DFT results

* β-Si3N4(0001) with 6.0 NH2 and 6.0 NH per nm², reaction N-H* + Mn(EtCp)2 → N-Mn(EtCp)* + EtCpH (first ligand exchange), 1.50 nm² cell: r²SCAN+rVV10 Mn-N bond length of the newly formed bond in the product 1.89 Å